Calculated properties

Within MACE-MPA-0 (machine-learned potential), Si3GeN4O2 (space group P1) is found to have a volume of 12.7 Å³ per atom.